First-principles data

clean AlN(10-10) slab, surface Al atom (bonded to 3 N, and to O of the adsorbate; level with the adsorbate-free surface's top heavy atom; one of 5 alike) beside reacted W(CO)6 (split into C6O5W (on Al and N) and O (on Al)), at a coverage of 1.08/nm² by r²SCAN ΔSCF on r²SCAN+rVV10 geometries (remark: its lab check passed, but had no case like this; its calibration, in a metal, may not carry over; other products may be lower) -> Al 2p3/2 binding energy (referenced to the vacuum level of the adsorbate-free surface, calibrated to one measured line) 78.15 eV